compound	symmetry	system	method	remark	result
V$_{0.25}$Ta$_{0.75}$B$_2$	P6/mmm	chemically disordered alloy	r²SCAN	-	mixing enthalpy 7.0 meV/atom; symmetric Margules parameter W 0.111 eV per shared site; density 10.66 g/cm^3; (V − V$_{Vegard}$)/V$_{Vegard}$ 0.8 %
Hf$_{0.37}$Zr$_{0.63}$Se$_2$	P$\bar{3}$m1	chemically disordered alloy	r2SCAN+rVV10	-	mixing enthalpy 0.4 meV/atom; symmetric Margules parameter W 0.005 eV per shared site; density 6.12 g/cm^3; (V − V$_{Vegard}$)/V$_{Vegard}$ 0.0 %
GaN$_{0.964}$As$_{0.036}$	F$\bar{4}$3m	chemically disordered alloy	r²SCAN	-	mixing enthalpy 49.3 meV/atom; symmetric Margules parameter W 2.813 eV per shared site; density 6.10 g/cm^3; (V − V$_{Vegard}$)/V$_{Vegard}$ -0.1 %
Ga$_{0.75}$P$_{0.25}$N	P6$_3$mc	chemically disordered alloy	r²SCAN	The cell didn't keep the structure that is given, since its atoms moved up to 1.6 Å from their sites, so its values are those of a distorted form	mixing enthalpy -69.3 meV/atom; symmetric Margules parameter W -0.739 eV per shared site; density 5.32 g/cm^3; (V − V$_{Vegard}$)/V$_{Vegard}$ -13.9 %
Nb$_2$Ga$_{0.75}$Sn$_{0.25}$C	P6$_3$/mmc	chemically disordered alloy	r²SCAN	-	mixing enthalpy -0.9 meV/atom; symmetric Margules parameter W -0.020 eV per shared site; density 7.85 g/cm^3; (V − V$_{Vegard}$)/V$_{Vegard}$ -0.1 %
V$_{0.733}$Nb$_{0.267}$B	Cmcm	chemically disordered alloy	r²SCAN	-	mixing enthalpy 56.4 meV/atom; symmetric Margules parameter W 0.577 eV per shared site; density 6.25 g/cm^3; (V − V$_{Vegard}$)/V$_{Vegard}$ 1.1 %
CuAlS0.75Se1.25	I-42d	random alloy	r²SCAN	-	mixing enthalpy 7.3 meV/atom; symmetric Margules parameter W 0.062 eV per shared site; density 4.36 g/cm^3; (V − V$_{Vegard}$)/V$_{Vegard}$ -0.1 %
Zr$_{0.938}$V$_{0.062}$O$_2$	P2$_1$/c	chemically disordered alloy	r²SCAN	-	mixing enthalpy 14.1 meV/atom; symmetric Margules parameter W 0.722 eV per shared site; net spin moment m$_s$ 0.02 μ_B/atom; density 5.72 g/cm^3; (V − V$_{Vegard}$)/V$_{Vegard}$ 0.5 %
CdSTe (Te fraction 0.25)	P6$_3$mc	chemically disordered alloy	r2SCAN+rVV10	-	mixing enthalpy 22.4 meV/atom; symmetric Margules parameter W 0.238 eV per shared site; density 5.15 g/cm^3; (V − V$_{Vegard}$)/V$_{Vegard}$ -0.4 %
Pt$_{0.25}$Pd$_{0.75}$Ge	Pnma	chemically disordered alloy	r²SCAN	-	mixing enthalpy -8.3 meV/atom; symmetric Margules parameter W -0.088 eV per shared site; density 10.3 g/cm^3; (V − V$_{Vegard}$)/V$_{Vegard}$ 0.1 %
(Cu$_{0.75}$P$_{0.25}$)$_2$O	Pn$\bar{3}$m	chemically disordered alloy	r²SCAN	The cell didn't keep the structure that is given, since its atoms moved up to 2.7 Å from their sites and it was strained by 6%, so its values are those of a distorted form	mixing enthalpy -216.6 meV/atom; symmetric Margules parameter W -1.733 eV per shared site; density 5.14 g/cm^3; (V − V$_{Vegard}$)/V$_{Vegard}$ 4.7 %
As$_2$S$_{1.875}$O$_{1.125}$	P2$_1$/c	chemically disordered alloy	r2SCAN+rVV10	The cell didn't keep the structure that is given, since its atoms moved up to 1.7 Å from their sites and it was strained by 7%, so its values are those of a distorted form	mixing enthalpy 71.1 meV/atom; symmetric Margules parameter W 0.506 eV per shared site; density 3.29 g/cm^3; (V − V$_{Vegard}$)/V$_{Vegard}$ 12.8 %